| Crystal | Space group | Method | Result |
|---|---|---|---|
| Mg4Sb2O9 | P-3c1, No. 165 | HSE06 | computed E_g^dir 3.93 eV; bandgap calculated with spin–orbit coupling (SOC) 3.92 eV; crystallographic density D_x 4.95 g/cm^3; decomposition energy ΔE_d (compound minus competing phases) 38 meV atom⁻¹ |
| Ca4PbO5 | C2/m, No. 12 | the study of doping limits (r²SCAN, against HSE06's band edges) | lowest Fermi level attainable by p-type doping, referenced to the VBM 0.65 eV; n-type pinning energy below the CBM 1.59 eV |
| Ce2MgZr5N10 | Cm, No. 8 | r²SCAN | E_f -1.72 eV per atom |
| Sr3Cd2As2Se2 | Pnnm, No. 58 | r²SCAN+rVV10 | bulk modulus B 47 GPa |